{"formula": "hexagonal TaMoSe4 (tantalum molybdenum selenide)", "sg": "P-6m2", "case": "H_i^0 center, 24 atoms per supercell, pure elements as reference", "xc": "r²SCAN+rVV10", "remark": "doubtful: it includes the strain energy of another functional's geometry", "formation energy [eV]": -0.79}